First-principles data

When Ir(cod)Cp adsorbed on Ir(111) precovered with 5.6 CO per nm² (1.61 nm² cell, cod: 1,5-cyclooctadiene) is calculated with rev-vdW-DF2, the closest C(ads)–Ir(surf) contact is 2.15 angstrom, the max. Ir-C bond length (adsorbate) is 2.33 angstrom, the longest intra-adsorbate C-C bond length is 1.54 angstrom and the d_C–H of the adsorbed species is 1.17 angstrom.